Computed values

Within r2SCAN ΔSCF on r2SCAN+rVV10 geometries, a C atom (bonded to 2 H and 2 C; one of 2 alike) of intact adsorbed BuNH2 on dried amorphous SiO2, with strained, exposed Si and 1.4 free OH per nm² (coverage 0.69 per nm²) (remark: its lab check passed, but had no case like this; one small patch, and a learned potential made the glass; the surface is metastable, as it has a lower form) is found to have a core-level C 1s binding energy (from the vacuum level of the adsorbate-free surface, calibrated to one measured line) of 290.84 eV.